Calculated properties

cyclo[CCHCHCHCH]/Ir(111) with 3.9 N/nm² preadsorbed, cell cross-section 1.03 nm^2; optB88-vdW//rev-vdW-DF2 (remark: the same calculation in rev-vdW-DF2 missed its lab check on clean surfaces); formation energy (against CH4(g) and H2(g)): 5.23 eV; change in adsorption energy from the clean surface (positive if weaker): 0.29 eV